Calculated properties

MACE-MPA-0 (machine-learned potential) gives tetragonal MgZrCoRh (P-42m) a bulk modulus B0 of 125 GPa.

PET-OMAD-S (machine-learned potential) gives trigonal CsGeBiBr6 (P312) a bulk modulus B0 of 13 GPa.

r²SCAN gives tetragonal Sr3Ga (P4/mmm) a bulk modulus B0 of 19 GPa.

PET-OMAD-S (machine-learned potential) predicts that monoclinic ordered PbSnAs0.5Sb1.5 (C2/m) has a bulk modulus B0 of 54 GPa.

GGA-PBEsol predicts that hexagonal EuHg2 (P6/mmm) has a bulk modulus B0 of 47 GPa.

SevenNet-l3i5 (machine-learned potential) gives orthorhombic CaRhSe3 (Cmcm) a bulk modulus B0 of 57 GPa.

SevenNet-l3i5 (machine-learned potential) predicts that PbTi2SnO6 (Amm2) has a bulk modulus B0 of 56 GPa.

BEEF-vdW predicts that trigonal H2Cd2O3 (P-3m1) has a bulk modulus B0 of 35 GPa.

EAM (force field) gives tetragonal TiMoPt4Ag2 (P-4m2) a bulk modulus B0 of 186 GPa.

GFN1-xTB (tight binding) gives orthorhombic ZnPb3Se2Te2 (Cmmm) a bulk modulus B0 of 77 GPa.

r²SCAN gives triclinic NiMn2NbO6 (P1) a bulk modulus B0 of 171 GPa.

vdW-DF2 gives tetragonal CuSbN2 (I-42d) a bulk modulus B0 of 100 GPa.

r²SCAN predicts that Ni4Ag3In3 (P2/m) has a bulk modulus B0 of 111 GPa.

PET-OMat-S (machine-learned potential) gives monoclinic Cd3AsCl3 (Pm) a bulk modulus B0 of 14 GPa.

HSE predicts that KB6 (Pm-3m) has a bulk modulus B0 of 141 GPa.

SevenNet-0 (machine-learned potential) predicts that tetragonal EuCo4P3 (P4/mmm) has a bulk modulus B0 of 109 GPa.